Q: What does optPBE-vdW give for Mg5Au3 (Cmmm, No. 65)?
A: The E_form is -0.5 eV/atom.

Task: estimate the r2SCAN result for Cu4Hg2SnGeS8 (Amm2, No. 38) (remark: doubtful: it includes the strain energy of another functional's geometry).
Answer: E_form -0.4 eV/atom